Compound, Symmetry, Functional, Remark, Result
orthorhombic Ba1 Pd2 Zn2, Fddd, r2SCAN, "metallic, and in good metals electrons carry most of the heat", B/G 4.89; longitudinal elastic wave velocity (v_l) 2.95 km s⁻¹; transverse wave speed c_T 1.18 km s⁻¹; Debye velocity 1.34 km s⁻¹; T_D 141 K; minimum lattice thermal conductivity 0.37 W m-1 K-1
C15H9NO4, P-1, r2SCAN+rVV10, -, N 2p electron count per atom (filled states) 1.9; N 2p-band center vs. VBM (occupied states) -8.21 eV
AgSBr, C2/m, r2SCAN+rVV10, -, ΔH_f -0.24 eV per atom
orthorhombic Ag3 Ba2 Sn1, Fmmm, r2SCAN, -, real part of the relative permittivity at 633 nm -8.3; ε″(633 nm) 14
monoclinic Ca2 Ga3 Ni2, C2/m, r2SCAN, -, Ni 3d electron count per atom (filled states) 8.9; centroid of the occupied Ni 3d PDOS (E_F = 0) -1.90 eV; Ga 4s electron count per atom (filled states) 1.3; centroid of the occupied Ga 4s PDOS (E_F = 0) -6.57 eV; Ga 4p electron count per atom (filled states) 2.7; centroid of the occupied Ga 4p PDOS (E_F = 0) -2.93 eV
Sr3LaPd4, P4/mmm, r2SCAN, -, width of the photon-energy range with hyperbolic dispersion 0.00 eV; ⟨ε_2^inter⟩ (800–2500 nm) 24
monoclinic As1 Na1, P21/c, r2SCAN shifted to the HSE06 gap, -, n_∞ 2.95; high-frequency relative permittivity 8.72; refractive index at 589 nm 3.56; optical anisotropy Δn in the long-wavelength limit 0.384; birefringence at 589 nm 0.475; lowest photon energy with direct absorption coefficient α_dir ≥ 1 μm⁻¹ 1.26 eV
Li2PtGa, F-43m, r2SCAN, -, σ_abs/V for a small spherical nanoparticle in water at λ = 400–700 nm 34 μm²/μm³; σ_abs/V for a small spherical nanoparticle in water at λ = 700–1350 nm 2.2 μm²/μm³